First-principles data

Calculations on Pt-site Fe (Fe_{Pt}) (13-fold site) in orthorhombic Mg5Pt6Al [Immm] (1 in 12) with DFT-PBEsol yield a substitution energy of 2.30 eV.

With r2SCAN+SOC, we obtain for Ga-site In (In_{Ga}) in monoclinic La5Ga2 [C2/c] (1 in 8) (remark: doubtful: it includes the strain energy of another functional's geometry) a substitution energy of -0.02 eV.

Calculations on Co-site Cu (Cu_{Co}) in tetragonal Co2Al3 [I4/mmm] (1 in 10) with DFT-PBEsol yield a substitution energy of 0.89 eV.

Calculations on Li substituting for Se (site 1 of 2) in GaSe [P-6m2] (1 in 16) with r2SCAN+D3(BJ) (remark: doubtful) yield a substitution energy of 2.36 eV.

Calculations on O-site H (H_{O}) (6-fold site) in trigonal Ba3SrNb2O9 [P-3m1] (1 in 18) with DFT (LDA) (remark: doubtful: it includes the strain energy of another functional's geometry) yield a substitution energy of 4.93 eV.

With DFT (LDA), we obtain for Zn substituting for Al (12-fold site) in Ti2Co3Al3 [P4mm] (1 in 12) (remark: doubtful: it includes the strain energy of another functional's geometry) a substitution energy of 0.35 eV.

With PET-OMat-S (machine-learned potential), we obtain for Cu substituting for Mn in TaMnB4 [P6/mmm] (1 in 8) a substitution energy of 2.27 eV.

Calculations on P substituting for S (site 5 of 6) in WVS3Te [P3m1] (1 in 18) with rVV10 yield a substitution energy of 1.04 eV.